DFT results

Compound; Symmetry; Case; Theory; Remark; Result
Ta2Mo3; P4/mmm; -; r2SCAN+SOC; -; density of states within about 0.4 eV of the Fermi energy 0.601 states/eV per atom
Ta3V2C5; C2/m; -; HISS; -; density of states within about 0.4 eV of the Fermi energy 0.189 states/eV per atom
Pd8AuIn2; Immm; -; MGGAC; -; density of states within about 0.4 eV of the Fermi energy 0.534 states/eV per atom
Ta₅NbN₃; R3, rhombohedral; -; r2SCAN+SOC; -; density of states within about 0.4 eV of the Fermi energy 0.409 states/eV per atom
Nb₄AlC₃ MAX phase; -; Co_Al center, Co doping level: 16.7%; GGA-PBEsol; -; "density of states within about 0.4 eV of the Fermi energy 0.311 states/eV per atom; degree of spin polarisation around EF -18.07 %; total spin magnetic moment of the cell 1.761 μ_B; largest local spin magnetic moment μ_spin 1.664 μ_B"
Hf₄RhZn; P4/mmm, tetragonal; Ti_Hf center (13-fold site), 1 of 16 replaced; r2SCAN+D3(BJ); -; density of states within about 0.4 eV of the Fermi energy 0.602 states/eV per atom
ZrCoNiSn; F-43m, cubic; Ir_Co center, 1 of 8 replaced; HISS; -; density of states within about 0.4 eV of the Fermi energy 0.592 states/eV per atom
ZnPbTi4N2; P-6m2; O substituting for N, 12.5% O; LDA; -; density of states within about 0.4 eV of the Fermi energy 0.567 states/eV per atom
Hf₃Zr₃FeBi₂; P-62m, hexagonal; -; HSE03; -; "density of states within about 0.4 eV of the Fermi energy 0.669 states/eV per atom; modulus of rigidity (Hill average) 66.21 GPa; Hill-averaged Young's modulus 167.3 GPa; c11 194.6 GPa; c12 88.40 GPa; c13 77.82 GPa"
Ti₃Nb₂C₂N₃; I4/mmm, tetragonal; B_N center (next to 2 Nb and 4 Ti), 1 of 15 replaced; r²SCAN; -; density of states within about 0.4 eV of the Fermi energy 0.369 states/eV per atom
Zr₄SiC₂; P2₁/m, monoclinic; neutral Cᵢ center, supercell of 28 atoms; r2SCAN+SOC; -; density of states within about 0.4 eV of the Fermi energy 0.415 states/eV per atom
Pd₃Se; P1, triclinic; -; HSE06; -; density of states within about 0.4 eV of the Fermi energy 0.288 states/eV per atom
Sc₆ZnSb₂; P-62m, hexagonal; -; r²SCAN; -; density of states within about 0.4 eV of the Fermi energy 1.140 states/eV per atom
CaNb₆Sn₆; P6/mmm, hexagonal; -; rev-vdW-DF2; -; density of states within about 0.4 eV of the Fermi energy 0.527 states/eV per atom
HfRu₃C; Pm-3m, cubic; P_C center, 1 of 8 replaced; GGA-PBEsol; -; density of states within about 0.4 eV of the Fermi energy 0.341 states/eV per atom
Ti₂Pt₂SSe₇; P3m1, trigonal; -; r2SCAN+SOC; -; density of states within about 0.4 eV of the Fermi energy 0.313 states/eV per atom
TiCoPtAl; I-4m2, tetragonal; -; r2SCAN+SOC; doubtful: the average over energy may be far from the value at the Fermi level itself, and can even change the other way; density of states within about 0.4 eV of the Fermi energy 0.515 states/eV per atom
Mg₂Cd₄Y₃Ag₃; Imm2, orthorhombic; -; GGA-PBEsol; -; "density of states within about 0.4 eV of the Fermi energy 0.427 states/eV per atom; modulus of rigidity (Hill average) 26.66 GPa; Hill-averaged Young's modulus 70.95 GPa; max. Γ phonon freq. (computed cell) 247.1 cm-1; E_mix (ref. Mg₂YAg and Cd₂YAg, both F-43m) 7.318 meV/atom; Hill-averaged Poisson ratio 0.331"
Ta3PbS6; P63/mcm; Nb substituting for Ta (site 1 of 2), 1 in 12; rev-vdW-DF2; -; density of states within about 0.4 eV of the Fermi energy 0.321 states/eV per atom
Ta₄AlC₃ MAX phase; -; P_C center (site 2 of 2), P doping level: 4.17%; MS-PBEl; -; density of states within about 0.4 eV of the Fermi energy 0.315 states/eV per atom
delta′-dititanium nitride; -; Y_Ti center, 1 of 20 replaced; HSE06; -; density of states within about 0.4 eV of the Fermi energy 0.317 states/eV per atom
CaPdCuZn; R3m, rhombohedral; La_Ca center, 1 of 8 replaced; HSEsol; -; density of states within about 0.4 eV of the Fermi energy 0.346 states/eV per atom
CaNbO₃; R3c, rhombohedral; -; HSE06; -; density of states within about 0.4 eV of the Fermi energy 0.258 states/eV per atom
Sc₆ZnAl₅; Cmmm, orthorhombic; -; GGA-PBEsol; -; "density of states within about 0.4 eV of the Fermi energy 0.508 states/eV per atom; modulus of rigidity (Hill average) 45.52 GPa; Hill-averaged Young's modulus 115.3 GPa; Hill-averaged Poisson ratio 0.267; aggregate compressional wave velocity VP 6.402 km/s; transverse wave speed cT in a polycrystalline solid 3.610 km/s"